DFT results

At the phonons alone in PBEsol, at 300 K level, antiperovskite Lu3InN (Pm-3m) shows an electron mean free path λ (300 K) of 10.6 nm.
At the phonons alone in PBEsol, at 300 K level, CHf2In MAX phase shows an electron mean free path λ (300 K) of 16.8 nm.
According to phonons alone in PBEsol, at 300 K, Ni3Sn-type MoRh3 has an electron mean free path λ (300 K) of 6.7 nm.